Compound & Symmetry & System & Functional & Remark & Electron affinity (EA) [eV] \\
\hline
MgTe$_2$ (010) & Pnnm & 17.6 Å thick film & DFT-PBEsol & - & 4.13 \\
BeCu$_2$Br$_4$ (100) & I$\bar{4}$2m & 5.6 Å thick film & DFT-HSE06 & - & 2.70 \\
Sb$_2$SeTe$_2$ & - & isolated sheet & rVV10 & - & 4.74 \\
SnZnSSe & P3m1 & isolated sheet, 2 layers thick & DFT-HSE06 & doubtful & 3.70 \\
YBiV2O8 & I-4m2 & (100) surface, 7.2 Å film & DFT (LDA) & - & 4.42 \\
La$_2$GeI$_2$ & R$\bar{3}$m & isolated sheet, number of layers: 1 & DFT (LDA) & - & 4.86 \\
orthorhombic BeSiN2 & Pna21 & (010) surface, 8.6 Å film & DFT-PBEsol & - & 3.06 \\
ReO3-type CaZrF$_6$ (110) & - & 12.0 Å thick film & DFT (LDA) & - & 3.47 \\
InGa$_2$Sb$_3$ (110) & Cmc2$_1$ & 4.3 Å thick film & DFT-PBEsol & - & 3.78 \\
CoC$_4$N$_2$H$_4$Cl$_2$ & - & point defect V$_{\mathrm{C}}$[0] in a sheet, 26-atom simulation cell & DFT-PBEsol & doubtful & 4.64 \\
Pb$_2$SnSeTe$_2$ (11$\bar{2}$0) & P3m1 & 4.4 Å thick film & DFT-PBEsol & - & 3.63 \\
MgCd$_2$S$_3$ (100) & Cmc2$_1$ & 18.4 Å thick film & DFT-HSE06 & - & 3.85 \\
Nb3TeCl7 & P-3m1 & sheet, 2 layers & r²SCAN+D3(BJ) & - & 4.45 \\
LaPdAs (11$\bar{2}$0) & P6$_3$/mmc & 4.4 Å thick film & DFT-HSE06 & doubtful: this k-mesh is coarse for a metal & 3.06 \\
GeGaSbSe & P3m1 & sheet, 2 layers & HSE06+D3 & doubtful & 4.15 \\
Sc$_2$Se$_3$ & R$\bar{3}$m & isolated sheet, number of layers: 1 & HSE06+D3 & - & 4.63 \\
InCrS$_3$ & - & point defect Cr$_{\mathrm{In}}$[0] in a sheet, 20-atom simulation cell & vdW-DF2 & doubtful & 5.69 \\
BaCdBiF & - & (100)-oriented slab, roughly 9 angstroms thick, using the ordered phase's crystallographic axes, outermost bismuth atoms replaced by antimony & DFT-r2SCAN & - & 2.08 \\
Sc4N2Se3 & C2/m & (010) surface, 3.7 Å film & HSEsol & - & 3.18 \\
Ga$_6$Te$_4$SeS & - & isolated sheet & BEEF-vdW & doubtful & 3.98 \\
Rb3Cd2Cl7 & I4/mmm & (001) surface, 13.1 Å film & DFT-PBEsol & - & 3.50 \\
PdSnSe$_4$ & - & point defect Se$_{\mathrm{Sn}}$[0] in a sheet, 36-atom simulation cell & rev-vdW-DF2 & - & 5.07 \\
Mg$_2$CuInS$_4$ (100) & I$\bar{4}$2m & 8.4 Å thick film & r²SCAN+D4 & - & 3.69 \\
α-Mg$_2$C$_3$ (100) & - & 13.2 Å thick film & DFT-r2SCAN & - & 3.39 \\